Computed values

(101) face of alpha-cristobalite SiO2 carrying 4.9 hydroxyls per square nanometre as single silanols, Ta atom (bonded to 5 O, and to O of the surface) of intact adsorbed Ta(OEt)5, coverage 0.61 × 10¹⁴ cm⁻² by PBEsol ΔSCF on r2SCAN+rVV10 geometries (remark: not checked against measurements; less sure for a transition metal in a compound) => core-level Ta 4f7/2 binding-energy shift (relative to Ta bonded to 5 O in gaseous Ta(OEt)5) 0.21 eV
distorted form of the adsorbate-free c-TaN(100) surface, surface Ta atom (bonded to 5 N, and to N of the adsorbate; 0.1 Å below the adsorbate-free surface's top heavy atom) beside intact adsorbed N2O, coverage 0.65 × 10¹⁴ cm⁻² by RPBE ΔSCF on r2SCAN+rVV10 geometries (remark: its lab check passed, but had no case like this; the thin slab distorts; the surface is metastable, as it has a lower form; the slab is probably too thin, so it may be 0.4 eV off; at best metastable, as a reacted form is lower) => Ta 4f7/2 CLS relative to the substrate component 0.20 eV